DFT results

With r2SCAN, we obtain for BeHF in I212121, #24 a highest zone-centre vibration of the computed cell of 2068 cm⁻¹ and an energy of mixing from BeH2 and BeF2 in the I-42d structure of 51.46 meV/atom.